Calculated properties

Within r2SCAN+rVV10, the (100) face of C21H13CdNO4 [P-1, no. 2] (outermost layer H (out of C2H), subsurface 2 C (out of C2H) and C2OH) is found to have a calculated surface bandgap E_g of 1.98 eV.

Within DFT-r2SCAN, the (100) face of CrBa2O5 [C2/m, no. 12] (outermost layer O, subsurface Cr) is found to have a calculated surface bandgap E_g of 1.33 eV.

The (101) face of MgP2 [P4_32_12, no. 96] (outermost layer Mg (out of MgP), subsurface P (out of MgP) and P) was studied in DFT-r2SCAN, where its calculated surface bandgap E_g equals 0.56 eV.

The (10-1) face of RuScCa2O6 [P2_1/c, no. 14] (outermost layer O, subsurface O and O) was studied in DFT-r2SCAN, where its calculated surface bandgap E_g equals 0.98 eV.

The (001) face of NbCuK2S4 [Fddd, no. 70] (outermost layer K, subsurface 2 S) was studied in r2SCAN+rVV10, where its calculated surface bandgap E_g equals 2.20 eV.

The (011) surface of RbMnCl3·2H2O [P-1] (ending in Rb over Cl) was studied in r2SCAN+U, where its calculated surface bandgap E_g equals 4.59 eV.

Within r2SCAN+U, the (112) face of V2Ba3O7 [I4/mmm, no. 139] (outermost layer BaO, subsurface 2 O) is found to have a calculated surface bandgap E_g of 0.35 eV.

Within DFT-r2SCAN, the (100) surface of BiO2 [C2/c] (ending in half a plane of Bi over O) is found to have a calculated surface bandgap E_g of 1.64 eV.

Within DFT-r2SCAN, the (001) face of UPb2TeO8 [P2_1/c, no. 14] (outermost layer O, subsurface Pb) is found to have a calculated surface bandgap E_g of 2.04 eV.

The (010) face of LaSi3N5 [P2_12_12_1, no. 19] (outermost layer La, subsurface N, Si and N) was studied in DFT-r2SCAN, where its calculated surface bandgap E_g equals 2.24 eV.

Within DFT-r2SCAN, the (001) surface of Ag6BiF12 [P-1] (ending in Ag over F and AgF) is found to have a calculated surface bandgap E_g of 0.00 eV.

The (001) face of strontium copper tungstate [I4/m, no. 87] (outermost layer half a layer of Sr, subsurface O) was studied in DFT-r2SCAN, where its calculated surface bandgap E_g equals 1.18 eV.

The (011) face of UTe4Br5 [P-1, no. 2] (outermost layer Br, subsurface U) was studied in r2SCAN+rVV10, where its calculated surface bandgap E_g equals 0.82 eV.

The (001) face of cobalt monogermanide [Pnma, no. 62] (outermost layer Ge, subsurface Co) was studied in DFT-r2SCAN, where its calculated surface bandgap E_g equals 0.00 eV.

Within r2SCAN+U, the (110) face of CrScF6 [Fm-3m, no. 225] (outermost layer half a layer of F, subsurface ScCrF2) is found to have a calculated surface bandgap E_g of 2.65 eV.

Within r2SCAN+rVV10, the (10-10) face of CoK6Se4 [P6_3mc, no. 186] (outermost layer K, subsurface 2 K) is found to have a calculated surface bandgap E_g of 1.52 eV.

The (100) surface of BiGaO3 [Pcca] (ending in half a plane of O over O and BiGa) was studied in DFT-r2SCAN, where its calculated surface bandgap E_g equals 2.40 eV.

Within DFT-r2SCAN, the (11-1) face of alpha-gadolinium metaborate (outermost layer B (out of BO), subsurface half a layer of O, B, O (out of BO) and O) is found to have a calculated surface bandgap E_g of 3.97 eV.

The (100) surface of ZrO2 [P42/nmc] (ending in half a plane of ZrO2 over ZrO2) was studied in DFT-r2SCAN, where its calculated surface bandgap E_g equals 4.44 eV.

The (001) face of AlMnF5 [Cmcm, no. 63] (outermost layer half a layer of Mn, subsurface 2 F) was studied in r2SCAN+U, where its calculated surface bandgap E_g equals 4.90 eV.

The (102) surface of BaV3O8 [P-1] (ending in half a plane of O over O) was studied in r2SCAN+U, where its calculated surface bandgap E_g equals 0.70 eV.

Within DFT-r2SCAN, the (11-21) surface of Ba2La3Si3O12F [P63/m] (ending in F (out of LaOF) over half a plane of Ba2La4, O, O, 2 O, O, LaO (out of LaOF) and SiO2) is found to have a calculated surface bandgap E_g of 3.80 eV.

The (100) face of double perovskite MoCoBa2O6 (outermost layer half a layer of Ba, subsurface O) was studied in r2SCAN+U, where its calculated surface bandgap E_g equals 2.19 eV.

The (01-12) face of magnesium hexafluorotitanate [R-3, no. 148] (outermost layer F, subsurface 2 F) was studied in DFT-r2SCAN, where its calculated surface bandgap E_g equals 5.15 eV.